PW91 gives europium(II) selenide (Fm-3m, #225) (remark: doubtful) an average DOS within approximately ±0.4 eV of the Fermi level of 0.811 states/eV per atom and a degree of spin polarisation around EF of 81.09 %.
DFT (PBEsol) predicts that 15R-carborundum has an a-axis lattice constant of 3.080 Å and a lattice constant c of 37.79 Å. Measurements on SiC (R3m) find a = 3.08, c = 37.801 Å (15R).
DFT (PBE) gives a neutral missing Ti atom (v_Ti) (next to 3 Ti, 12 W and 1 Zr) in HfTi₂W₈Zr (P3m1, #156) (36 atoms per supercell) an average DOS within approximately ±0.4 eV of the Fermi level of 0.736 states/eV per atom.
vdW-DF-cx predicts that S₂Se₃Ta₂ (C2/m, #12) has an average DOS within approximately ±0.4 eV of the Fermi level of 0.285 states/eV per atom.
DFT-LDA gives a Ga atom occupying a Ge lattice site (Ga_Ge) (next to 1 Ge and 3 Si) in GeSi₃ (P3m1, #156) (sublattice concentration 1/9) a computed HOMO-LUMO gap of 0.000 eV.
MACE-MPA-0 (machine-learned potential) gives HfTiSiGe (Pm) a G_Hill of 85.18 GPa and a Hill-averaged Young's modulus of 213.0 GPa.
HSE06@PBE predicts that a (0 1 0) slab of As₃Ga₂In (Cmc2₁, #36) (3.5 Å thick) has a computed minimum direct band gap of 2.420 eV.
RPBE gives a (1 0 0) slab of monoclinic gallia (11.9 Å thick) (remark: doubtful: it includes the strain energy of another functional's geometry) a surface formation energy of 0.31 J m-2.
DFT (PBEsol) gives a (1 0 0) slab of tetragonal rutile stannic oxide (4.8 Å thick) an IP of 8.05 eV. Experiment gives SnO2 (P42/mnm) an ionisation energy of 7.9 eV.
DFT (PBE) predicts that CdCl₈Li₄Na₂ (I4/mmm, #139) has an average electron effective mass of 0.51 m₀.
DFT (PBEsol) predicts that a (1 0 0) slab of lautite (AsCuS) (22.5 Å thick) has a computed electronic band gap of 0.00 eV.
DFT (PBE) gives a Sb atom occupying a Mo lattice site (Sb_Mo) in MoSe₂Te₂W (P-6m2, #187) (sublattice concentration 1/4) (remark: doubtful: it includes the strain energy of another functional's geometry) a substitution energy of 2.84 eV.